{"compound": "gaseous AsHI", "system": "name: hydridoiodoarsenic", "method": "PBE0-D3(BJ)//ωB97X-D3(BJ)", "remark": "not checked against measurements; probably a little low, as the bonds to iodine come out too short", "VEA [eV]": 1.52, "first VDE of the corresponding monoanion [eV]": 1.66}
{"compound": "transition state of the gas-phase ligand exchange WOCl4 + SiH3N(CH3)2 → WO(N(CH3)2)Cl3 + SiH3Cl", "system": "via the spin-singlet route", "method": "ωB97X-D3(BJ)", "d(Si–Cl) of the forming bond [angstrom]": 2.24, "Si–Cl Mayer bond order (forming bond)": 0.76}
{"compound": "Hf0.5Zr0.5O2:Er (6.25 cat%) in the monoclinic P21/c phase with compensating V_O on 1.56% of sites", "system": "zero stress, one Hf15Zr15Er2O63 special quasirandom structure (SQS)", "method": "r2SCAN+rVV10", "cell angle beta [deg]": 99.2, "cell volume normalised by the number of cation sites [Å^3]": 35.09}
{"compound": "CCCCC* → CCC* + C2* on Ru(0001)", "method": "RPBE//rev-vdW-DF2", "remark": "not checked against measurements", "energy of reaction with all species adsorbed separately [eV]": -0.16}
{"compound": "HF-mediated hydrolysis of the Si–F bond on halogen-etched silicon in aqueous media (cluster model: SiH(SiH3)2–F)", "system": "3 additional explicit water molecules, 1 M etchant, direct pathway without adduct formation", "method": "ωB97M-V/SMD//B3LYP-D4", "remark": "this method missed its lab check", "electronic energy of the pre-reaction complex with respect to the separated reactants [kJ mol⁻¹]": -33.3, "electronic energy of the transition state relative to the separated reactants (Si-O forms, Si-F breaks and 5 H transfers) [kJ/mol]": 9.8, "electronic energy change from the isolated reactants to the product complex [kJ mol⁻¹]": -5.5}
{"compound": "N2O on an otherwise clean Ti(0001) surface", "system": "molecularly adsorbed at 0.84 per nm²", "method": "rev-vdW-DF2", "remark": "the program warned about an electronic state; at best metastable, as a reacted form is lower in r2SCAN+rVV10", "d_min(N_ads-Ti_surf) [angstrom]": 1.95}
{"compound": "W(110) with a terrace F density of 3.5 per nm²", "system": "etch step *WF3 + *F → WF4(g) (the W is an adatom, and takes F from the terrace), simulation cell with a 1.13 nm² cross-section parallel to the surface", "method": "RPBE//r2SCAN+rVV10", "remark": "not checked against measurements; a structure isn't fully relaxed", "largest cumulative energy rise from any state to a later one on the reaction and desorption pathway [eV]": 3.42}
{"compound": "amorphous InGaZnO4 (cooled at 270 K/ps)", "system": "O atom (bonded to 2 In, 1 Ga and 1 Zn; 3.73 Å from the defect) at interstitial H (charge +1; as a hydroxyl; nearest metals Ga at 2.3 Å, Zn at 2.5 Å, Zn at 2.6 Å, Ga at 2.6 Å and Zn at 2.8 Å)", "method": "HSE06 on r2SCAN geometries", "remark": "such values missed their lab check; a learned potential made the glass; includes a lasting rearrangement of the glass", "NQCC C_Q for ¹⁷O [MHz]": 3.06}
{"compound": "Si", "space_group": "Fd-3m", "system": "periodically ordered alloy containing 1 Ga_Si per 16 Si lattice sites, modeled as electrically neutral Si15Ga in a F-43m cell", "method": "RPBE", "average lattice parameter a referred to the host unit cell [angstrom]": 5.519}
{"compound": "Ba-doped Pbcn HfO2 (3.12 cat.% Ba) with compensating O vacancies on 1.56% of O sites", "system": "εxx = εyy = 0% referred to the polar phase's (001) plane, this phase's own lowest-energy orientation, one SQS realization, Hf31BaO63", "method": "r2SCAN+rVV10", "cell volume normalised by the number of cation sites [Å^3]": 36.96, "average in-plane stress (positive = tensile, negative = compressive) [GPa]": 4.2}
{"compound": "the reaction CH3C(CH2)N* → CH3C(CH)N* + H* on Mo(111)", "method": "RPBE//rev-vdW-DF2", "forward barrier Ea,fwd, referenced to the adsorbed reactant [eV]": 0.31}
{"compound": "the gas-phase dissociative electron attachment e⁻ + HfF3(OH) → HfF2(OH) + F⁻", "method": "B2GP-PLYP-D3(BJ)//ωB97X-D3(BJ)", "remark": "not checked against measurements", "Eth (thermochemical, 0 K) [eV]": 3.57}
{"compound": "an isolated pair of neutral Ga and Rb atoms", "system": "lowest electronic state found, classical scattering by the repulsive part of the potential, by centre-of-mass energy", "method": "scalar-relativistic MP2", "remark": "not checked against measurements", "MTCS at 100 eV [Å²]": 4.26, "MTCS at 300 eV [Å²]": 2.55, "MTCS at 1000 eV [Å²]": 1.40, "MTCS at 3000 eV [Å²]": 0.735}
{"compound": "BBB* dissociation to B2* + B* on the Al3Sc(111) surface exposing both Al and Sc", "method": "harmonic transition-state theory on rev-vdW-DF2", "remark": "this method missed its lab check on barriers; the surface itself rearranges; an adsorbed atom has sunk below the surface", "300 °C reverse rate constant per site at unit coverages, log10(k/s⁻¹)": -2.7}
{"compound": "the reaction Al(C2H5)F* → AlF* + C2H5* on Al/Ni-terminated NiAl(110)", "method": "rev-vdW-DF2", "remark": "the saddle has no imaginary mode on a rigid slab", "TS Al···C distance (bond cleavage) [angstrom]": 3.05, "net Bader charge on the adsorbate in the activated complex [e]": 0.06, "ZPE correction to Ea,fwd [eV]": -0.04}
{"compound": "solid Ru(C18H30)(cod) (C18H30 has SMILES CCc1c(CC)c(CC)c(CC)c(CC)c1CC)", "system": "molecular solid, P-1, 2 f.u. per primitive cell", "method": "r2SCAN+rVV10//rev-vdW-DF2", "remark": "the same calculation in rev-vdW-DF2 missed its lab check on differences between like compounds", "vibrationless sublimation energy Δ_subE at 0 K [kJ mol⁻¹]": 154.6, "molar enthalpy of sublimation at T = 298 K, taken as the electronic sublimation energy minus 2RT [kJ mol⁻¹]": 149.7}